compound & case & functional & remark & result \\
\hline
near-interface Ga vacancy, Al$_{2}$O$_{3}$ on As-terminated (001) In$_{0.5}$Ga$_{0.5}$As & 8.4 Å into the In0.5Ga0.5As from interface 2, the lower As-terminated (001) face of In0.5Ga0.5As against Al2O3, at a site bonded to 4 As, Fermi level at the VBM of In0.5Ga0.5As, against α-Ga & DFT (r2SCAN) & one site in one model; the defect moves or rebonds away from this site; not converged with the cell's size; not checked against measurements & E$_{form}$(q = +1) 2.67 eV \\
an O vacancy near the interface of Hf0.5Zr0.5O2/SiO2 on Si(001) & 2.2 Å into the amorphous SiO2 from interface 4, the lower (001) face of Si against SiO2, at a site bonded to 2 Si, Fermi level at the VBM of Si, against O2 molecules & DFT (r2SCAN) & one site in one model; a nearby site is lower; a lower state of another sort isn't counted; not checked against measurements & E$_{form}$(q = +2) 6.89 eV \\
interstitial O in amorphous In-Ga-Zn oxide (In:Ga:Zn = 3:1:1) & at a site where it rests at charge 0 as a peroxide ion, with O bonded to Zn at 1.99 Å, In at 2.18 Å, and O bonded to In at 2.15 Å, In at 2.24 Å, In at 2.64 Å, Fermi level at the conduction band minimum, against ½O2 & HISS & a learned potential made the glass; not checked against measurements, and a related check on crystals missed; one site in one model; includes a lasting rearrangement of the glass & E$_{form}$, charge state -2 -1.34 eV \\
Al(N(CH3)2)(acac) adsorbed on Al/Cu-terminated η2-CuAl(001) (axes b < c < a) & acac: acetylacetonate & RPBE//rev-vdW-DF2 & the same calculation in rev-vdW-DF2 missed its lab check & formation energy relative to Al(s), CH$_{4}$(g), H$_{2}$O(g), NH$_{3}$(g) and H$_{2}$(g) 6.26 eV \\
CH2CHCH adsorbed on Al-terminated Ni2Al3(10-11) & - & r2SCAN+rVV10//rev-vdW-DF2 & the same calculation in rev-vdW-DF2 missed its lab check & ΔE$_{f}$ [CH$_{4}$(g)/H$_{2}$(g) reference] 2.48 eV \\
atomic H adsorbed on Al/Sc-terminated Al$_{3}$Sc(111) precovered with 4.3 N(CH$_{3}$)$_{2}$ per nm² & 1.16 nm² cell & RPBE//rev-vdW-DF2 & the same calculation in rev-vdW-DF2 missed its lab check on clean surfaces & formation energy with H$_{2}$(g) as the reference state -0.17 eV; adsorption energy relative to that on the clean surface (positive = destabilized) 0.13 eV \\
amorphous indium gallium oxide (1:5 In:Ga) with one O replaced by Cl & at an O site originally bonded to Ga at 1.83 Å, Ga at 1.95 Å, Ga at 1.95 Å, Fermi level at the conduction band minimum, against ½Cl2 and ½O2 & DD-PBE0 & a learned potential made the glass; not checked against measurements; one site in one model; includes a lasting rearrangement of the glass & E$_{form}$, charge state +1 2.48 eV \\
Ni(tmeda)(CH3)Cl adsorbed on Al-terminated NiAl(100) & tmeda: tetramethylethylenediamine & rev-vdW-DF2 & this method missed its lab check; a bond is so stretched that an adsorbate may be little more than its pieces & formation energy relative to Ni(s), CH$_{4}$(g), NH$_{3}$(g), HCl(g) and H$_{2}$(g) 2.72 eV \\